Simulation summary

* the gas-phase reaction Ta(NMe2)5 + H2 → TaH(NMe2)4 + HNMe2: ωB97M-V//PBE0-D3(BJ) (remark: not checked against measurements) single-step enthalpy barrier at 298 K from separated reactants 96.1 kJ mol⁻¹, one-step free-energy barrier at T = 298 K and p = 1 bar, measured from the isolated reactants 130 kJ mol⁻¹, one-step free-energy barrier at T = 500 K and p = 1 bar, measured from the isolated reactants 155 kJ mol⁻¹, one-step free-energy barrier at T = 700 K and p = 1 bar, measured from the isolated reactants 181 kJ mol⁻¹